First-principles data

L12 LuPt₃ / r2SCAN / room-temperature resistivity: 15.3 μΩ cm
LiPbF₃ in Pm3̄m, no. 221, at the lattice parameters of LiBaF₃ / HSE06 / calculated minimum direct band gap: 5.207 eV
MgAl₂O₄ spinel / PET-OMat-S (machine-learned potential) / bulk modulus B_0: 180 GPa [measured: bulk modulus = 195 GPa (spinel, isothermal)]
α-Zr / LDA / D(E) averaged from about 0.2 eV below to about 0.2 eV above E_F: 1.039 states/eV per atom / ⟨v_F⟩: 3.445 10⁵ m/s